Calculated properties

crystal & space group & case & method & result \\
\hline
Cl$_7$RhSe$_2$ & P2$_1$/c, no. 14 & - & r2SCAN+rVV10 & shear modulus of elasticity 6 GPa; Young's modulus 16 GPa \\
potassium gold oxide KAuO & I4/mmm, no. 139 & - & G0W0 with spin-orbit coupling & computed energy band gap 3.22 eV \\
TiTaCu intermetallic & P4/nmm, no. 129 & (0 0 1) surface plane & r²SCAN & surface formation energy 2.15 J/m2 \\
cobalt copper silicide Co$_2$CuSi$_4$ & R$\bar{3}$m, no. 166 & spin-restricted & r²SCAN & computed energy band gap 0.00 eV \\